TM gives monoclinic AgCu in P2₁/m (ε_[001] = -0.75%, uniaxial) a density of states within about 0.2 eV of the Fermi energy of 0.319 states/eV per atom.
r2SCAN+D3(BJ)-ATM+SOC gives tetragonal Au₃Ag₄ in I4/mmm a density of states within about 0.2 eV of the Fermi energy of 0.257 states/eV per atom.
r2SCAN gives cubic Nb₆AlSb in Pm3̄ (in the unit cell of Nb₆AlGa) a density of states within about 0.2 eV of the Fermi energy of 1.246 states/eV per atom.
mBEEF predicts that NaCl-type HgSe (at 3 GPa) has a density of states within about 0.2 eV of the Fermi energy of 0.495 states/eV per atom and a Fermi velocity averaged over the Fermi surface of 6.721 10⁵ m/s.
SCAN+rVV10 predicts that tetragonal Ru₄Zn₃Sn in I4/mmm has a density of states within about 0.2 eV of the Fermi energy of 1.300 states/eV per atom.
LDA gives tetragonal GaSb in I4̄m2 a density of states within about 0.2 eV of the Fermi energy of 0.385 states/eV per atom and a Fermi velocity averaged over the Fermi surface of 12.12 10⁵ m/s.
Measurements on unstrained Co2MnGa (L21, Fm-3m) find an ordered moment of 3 μB (for Mn). r2SCAN gives L21 Co₂MnGa ((001) plane strained biaxially by +1.2%) a density of states within about 0.2 eV of the Fermi energy of 0.600 states/eV per atom, a Fermi velocity averaged over the Fermi surface of 2.296 10⁵ m/s, a spin polarization near the Fermi level of 25.65 % and a highest spin magnetic moment among all atomic sites of 2.858 μ_B.
r2SCAN gives trigonal Zr₃S₄Te₂ in P3m1 (at 4.5 GPa) a density of states within about 0.2 eV of the Fermi energy of 0.231 states/eV per atom.